First-principles data

[DD-r2SCAN] α-Al2O3 (space group R-3c), F on O's site next to interstitial H, in its lowest form at each charge (remark: not checked against measurements): minimum principal component of the elastic dipole tensor for q = 0 (positive = expansive) = 4.3 eV, intermediate eigenvalue of the elastic dipole tensor in charge state 0 (positive for lattice expansion) = 7.7 eV, elastic dipole tensor, max. principal value (q = 0, > 0 for expansion) = 15.6 eV